DFT results

Q: What does scalar-relativistic CCSD(T) give for the Al + Cd system (two neutral atoms in free space) (lowest electronic state found, classical scattering, repulsive part of the potential, vs. center-of-mass energy) (remark: not checked against measurements)?
A: The diffusion cross section at 100 eV is 3.73 Å², the diffusion cross section at 300 eV is 2.29 Å², the diffusion cross section at 1000 eV is 1.14 Å² and the diffusion cross section at 3000 eV is 0.543 Å².

Task: estimate the scalar-relativistic LDA result for an isolated pair of neutral Hg and Tl atoms (lowest electronic state found, classical scattering by the repulsive part of the potential, by centre-of-mass energy) (remark: not checked against measurements).
Answer: diffusion cross section at 100 eV 6.25 Å², diffusion cross section at 300 eV 4.16 Å², diffusion cross section at 1000 eV 2.44 Å² and diffusion cross section at 3000 eV 1.41 Å²

Task: estimate the scalar-relativistic PBE0 result for the Al + Hg system (two neutral atoms in free space) (lowest electronic state found, classical scattering, repulsive part of the potential, vs. center-of-mass energy) (remark: not checked against measurements).
Answer: diffusion cross section at 100 eV 4.09 Å², diffusion cross section at 300 eV 2.52 Å², diffusion cross section at 1000 eV 1.30 Å² and diffusion cross section at 3000 eV 0.652 Å²

Task: estimate the scalar-relativistic CCSD(T) result for the Mg + Mn system (two neutral atoms in free space) (lowest electronic state found, classical scattering, repulsive part of the potential, vs. center-of-mass energy) (remark: not checked against measurements; less sure, as one determinant describes the pair poorly).
Answer: diffusion cross section at 100 eV 2.96 Å², diffusion cross section at 300 eV 1.65 Å², diffusion cross section at 1000 eV 0.744 Å² and diffusion cross section at 3000 eV 0.340 Å²

Q: What does scalar-relativistic LDA give for the Cl + K system (two neutral atoms in free space) (lowest electronic state found, classical scattering, repulsive part of the potential, vs. center-of-mass energy) (remark: not checked against measurements)?
A: The diffusion cross section at 100 eV is 3.45 Å², the diffusion cross section at 300 eV is 1.99 Å², the diffusion cross section at 1000 eV is 0.878 Å² and the diffusion cross section at 3000 eV is 0.380 Å².

Q: What does scalar-relativistic PBE0 give for the Mg + Bi system (two neutral atoms in free space) (lowest electronic state found, classical scattering, repulsive part of the potential, vs. center-of-mass energy) (remark: not checked against measurements)?
A: The diffusion cross section at 100 eV is 4.17 Å², the diffusion cross section at 300 eV is 2.53 Å², the diffusion cross section at 1000 eV is 1.30 Å² and the diffusion cross section at 3000 eV is 0.644 Å².

Q: What does scalar-relativistic r2SCAN give for an isolated pair of neutral Rb and Tl atoms (lowest electronic state found, classical scattering by the repulsive part of the potential, by centre-of-mass energy) (remark: not checked against measurements)?
A: The diffusion cross section at 100 eV is 5.58 Å², the diffusion cross section at 300 eV is 3.51 Å², the diffusion cross section at 1000 eV is 2.00 Å² and the diffusion cross section at 3000 eV is 1.09 Å².

Task: estimate the scalar-relativistic CCSD(T) result for the He + Ir system (two neutral atoms in free space) (lowest electronic state found, classical scattering, repulsive part of the potential, vs. center-of-mass energy) (remark: not checked against measurements; less sure, as one determinant describes the pair poorly).
Answer: diffusion cross section at 100 eV 1.67 Å², diffusion cross section at 300 eV 0.904 Å², diffusion cross section at 1000 eV 0.397 Å² and diffusion cross section at 3000 eV 0.160 Å²